Computed values

formula	symmetry	system	functional	atomic volume [Å³/atom]
Zn4SbB3O10	Cm	+3% uniaxial strain parallel to [100]	DFT (PBE)	12